Computed values

1. Si2CSn (space group #42): r2SCAN lattice constant a 3.677 angstrom, unit-cell parameter b 8.951 angstrom, c-axis length 9.069 angstrom, theoretical density 4.159 g/cc, average nearest-neighbour interatomic distance 1.994 angstrom, minimum first-shell coordination distance d_min of C 1.918 angstrom